{"compound": "Ta2Ba5O10", "space_group": "C2", "system": "compare: mixture", "method": "LDA", "LDA-calculated energy gap [eV]": 2.70}
{"compound": "Al2Sr2O5", "space_group": "Ima2", "system": "compare: mixture", "method": "LDA", "LDA-calculated energy gap [eV]": 3.07}